Computed values

[r²SCAN] tetragonal Ti-V-Ru compound Ti4VRu5 (space group P4/mmm): shear elastic modulus = 115 GPa, Young's modulus E = 297 GPa, transverse contraction ratio = 0.29, mass density = 8.74 g/cm³, incompressibility K = 233 GPa, universal elastic anisotropy (A_U) = 0.27
[r²SCAN] tetragonal Nb-W-Pd compound NbWPd (space group P4/nmm): shear elastic modulus = 85.6 GPa, Young's modulus E = 229 GPa, transverse contraction ratio = 0.34, mass density = 13.1 g/cm³, incompressibility K = 233 GPa, universal elastic anisotropy (A_U) = 0.14
[r²SCAN] monoclinic RbCO3 (space group C2/c): shear elastic modulus = 8.8 GPa, Young's modulus E = 23.9 GPa, transverse contraction ratio = 0.35, mass density = 3.13 g/cm³, incompressibility K = 24.7 GPa, universal elastic anisotropy (A_U) = 3.2
[r²SCAN] monoclinic Y-Ru compound Y5Ru (space group C2/m): shear elastic modulus = 27.5 GPa, Young's modulus E = 69.3 GPa, transverse contraction ratio = 0.26, mass density = 5.22 g/cm³, incompressibility K = 47.3 GPa, universal elastic anisotropy (A_U) = 0.42
[r²SCAN+rVV10] rhombohedral NbBS (space group R-3m): shear elastic modulus = 52.3 GPa, Young's modulus E = 130 GPa, transverse contraction ratio = 0.24, mass density = 5.33 g/cm³, incompressibility K = 62.5 GPa, universal elastic anisotropy (A_U) = 6.7
[r²SCAN] orthorhombic Sr3Ga2GeSi (space group Imm2): shear elastic modulus = 35.4 GPa, Young's modulus E = 84.7 GPa, transverse contraction ratio = 0.20, mass density = 4.39 g/cm³, incompressibility K = 46.1 GPa, universal elastic anisotropy (A_U) = 0.15
[r²SCAN] cubic Hf-Fe-Ir compound Hf2FeIr (space group Fm-3m): shear elastic modulus = 74.8 GPa, Young's modulus E = 198 GPa, transverse contraction ratio = 0.32, mass density = 15 g/cm³, incompressibility K = 187 GPa, universal elastic anisotropy (A_U) = 0.02
[r²SCAN] tetragonal Cr-Rh-Cu-Ga compound CrRh4CuGa2 (space group P4/mmm): shear elastic modulus = 86.2 GPa, Young's modulus E = 228 GPa, transverse contraction ratio = 0.32, mass density = 10.4 g/cm³, incompressibility K = 214 GPa, universal elastic anisotropy (A_U) = 1.2